DFT results

When 3C-SiC (F-43m) with In on 3.7% of the Si sites (1.8×10²¹ cm⁻³) (periodic array of neutral dopants, at the undoped r2SCAN lattice, no spin-orbit coupling) is calculated with r²SCAN (remark: not checked against measurements; its carriers are neither clearly free nor bound; the valence band edge is ill-defined), the computed mean height above the valence band edge of the majority-spin impurity band in the forbidden gap is 0.08 eV, the computed E_min − E_VBM for the majority-spin impurity band in the gap is -0.10 eV, the computed upper limit of the majority-spin band of impurity gap states above the valence-band maximum (VBM) is 0.26 eV, the fractional occupancy f of the majority-spin impurity band within the gap is 95 %, the proportion of the impurity-induced majority-spin gap states residing on indium is 12 % and the projection of the spin-up (majority) in-gap impurity band onto the atoms adjacent to In is 32 %.
We ran r²SCAN on 4H-SiC (P63mc) with a substitutional N concentration of 1.3×10²¹/cm³ (2.78% of Si lattice sites) (ordered neutral k-site dopants, 4 C neighbors, undoped-host lattice (r2SCAN), site sym. m, w/o SOC) (remark: not checked against measurements; another form is close in energy, and other methods may prefer it; the valence band edge is ill-defined) and found that its computed mean height above the valence band edge of the majority-spin impurity band in the forbidden gap is 0.94 eV, its computed E_min − E_VBM for the majority-spin impurity band in the gap is 0.67 eV, its computed upper limit of the majority-spin band of impurity gap states above the valence-band maximum (VBM) is 1.14 eV, its fractional occupancy f of the majority-spin impurity band within the gap is 100 %, its proportion of the impurity-induced majority-spin gap states residing on nitrogen is 35 % and its projection of the spin-up (majority) in-gap impurity band onto the atoms adjacent to N is 31 %.